Computed values

* tetragonal CaLi$_2$P$_2$ (I4/mmm, tetragonal): r²SCAN formation enthalpy -0.95 eV atom⁻¹
* cubic RhThH$_3$ (Pm$\bar{3}$m, cubic): r²SCAN density 10.60 g/cm^3, formation energy ΔE$_{cp}$ relative to the most competing phases 134 meV atom⁻¹, atomization energy per atom 4.14 eV atom⁻¹, N(E$_F$) 0.49 per eV per atom
* tetragonal Ag$_2$BaNa$_2$Se$_3$ (P4mm, tetragonal): r2SCAN+rVV10 mean atomic volume 24.8 Å3/atom
* orthorhombic In$_2$BaTe$_4$ (Cccm, orthorhombic): HSE06 computed E$_g$ (direct) 1.84 eV
* tetragonal ZnSrBr$_4$ (I4$_1$/a, tetragonal): HSE06 computed bandgap 4.71 eV
* tetragonal Th$_2$O$_2$Te (I4/mmm, tetragonal): r²SCAN density 9.96 g/cm^3, atomization energy per atom 6.86 eV atom⁻¹, N(E$_F$) 0.604 per eV per atom
* monoclinic CuCa$_2$Cl$_5$ (C2/m, monoclinic): r2SCAN+rVV10 net spin moment 0.00 μ_B/atom
* tetragonal Au$_3$Lu$_2$ (I4/mmm, tetragonal): isotropic Eliashberg theory in PBEsol T$_c$ (isotropic Migdal–Eliashberg) 0.0 K
* alpha-NaFeO2 (R-3m): r2SCAN+U formation enthalpy -1.80 eV atom⁻¹; vs experiment: formation enthalpy -698 kJ/mol (trigonal, 298 K)
* tetragonal TiBa$_3$S$_5$ (I4/mcm, tetragonal): r2SCAN+rVV10 net spin moment 0.00 μ_B/atom
* half-Heusler YNiBi (F-43m): r²SCAN net spin moment 0.00 μ_B/atom
* monoclinic PbGeS$_2$ (P2$_1$/m, monoclinic): rev-vdW-DF2 density 6.02 g/cm^3
* tetragonal Pt$_5$YP (P4/mmm, tetragonal): PBEsol ρ$_{ph}$(300 K) along the most conductive axis 15.41 uOhm cm, ratio of the resistivity along the least conductive direction to that along the most conductive 1.21, resistivity due to phonon scattering at 77 K, calculated with Ziman's formula 2.91 uOhm cm, temperature coefficient of resistivity (TCR) due to electron-phonon scattering at 300 K 0.36 % per K, Drude transport lifetime τ$_{tr}$ at T = 300 K 25.1 fs, PBEsol plasma energy 3.34 eV
* tetragonal Al$_2$PdNi$_2$ (I4/mmm, tetragonal): r²SCAN net spin moment 0.00 μ_B/atom
* tetragonal La$_3$CaSb$_2$ (I4mm, tetragonal): PBEsol electron-phonon-coupling-weighted log-average phonon energy 8.3 meV, clean-limit London penetration depth 87 nm, ξ$_{clean}$ 158 nm, relative width of the superconducting gap distribution on the Fermi surface 86 %, λ$_{ep}$⟨(ħω)²⟩ 56 meV², B$_c$(0 K) 19 mT
* monoclinic PbBa$_2$BrCl$_5$ (Cm, monoclinic): r²SCAN net spin moment 0.00 μ_B/atom